Computed values

hybrid DFT (HSE06) predicts that Si on Al's site next to a vacancy of O in θ-Al2O3 in C2/m (charge 0, spin 1/2, on the Al site with 4 O at a mean 1.77 Å and the O site with 3 Al at a mean 1.79 Å, about C1 symmetry, nucleus: O with 3 Al at 1.76 to 1.86 Å, 3.36 Å from the atom with the most spin) has an a_iso(¹⁷O) of -33.6 MHz, an A_dip(¹⁷O) (A∥ = A_iso + 2A_dip) of -2.63 MHz, a ¹⁷O quadrupolar coupling constant C_Q of 4.22 MHz, a quadrupole asymmetry parameter of 0.08, an atomic spin population (Voronoi partitioning) of 0.023 electrons and a s-orbital spin population in the atom's PAW sphere of 0.004 electrons. PBEsol on HSE06 geometries gives the Si_Hf–Ti_Hf pair in polar orthorhombic HfO2 in #29 (charge -3, spin 3/2, about C1 symmetry, nucleus: O with 1 Si at 1.70 Å and 2 Hf at 2.09 to 2.23 Å, 3.18 Å from the atom with the most spin) (remark: a state with opposed spins is lower; the ground state is unsure; the electron may be partly the host's own) an a_iso(¹⁷O) of -15.0 MHz, an A_dip(¹⁷O) (A∥ = A_iso + 2A_dip) of -2.00 MHz and an atomic spin population (Voronoi partitioning) of 0.046 electrons.